At the PBE0-D3(BJ) on r2SCAN+rVV10 geometries level, one CO2 molecule in densified glassy SiO2 (remark: not checked against measurements; the glass is a bond-switching model; in some cells a lower path may be missing) shows a median permeation activation energy EP (5 cells, maximum along the most favorable pathway through the glass, measured from the free gas) of 2.21 eV and a median diffusion barrier over 5 cells (highest point on the lowest-barrier path through the glass, relative to the lowest-energy site) of 2.15 eV.